DFT results

| Formula | Symmetry | System | Theory | Result |
|---|---|---|---|---|
| TaMoS₃Se | P3m1, no. 156 | uniaxially strained by +2% along [1-100] | rev-vdW-DF2 | unit-cell edge length a 3.321 Å; c-axis length 12.41 Å; crystallographic density Dx 6.413 g/cc; ⟨dNN⟩ 2.465 Å; shortest Ta nearest-neighbour distance 2.451 Å; first-shell Ta bond distance (max.) 2.601 Å |
| PbGe2Si5 | R3m | - | GGA-PBE | volume 23 Å3/atom |